Computed values

Crystal, Space group, System, Functional, Defect formation energy [eV]
YCu2, Imma, "neutral Y vacancy, 24-atom cell, Y-rich", PBEsol, 3.2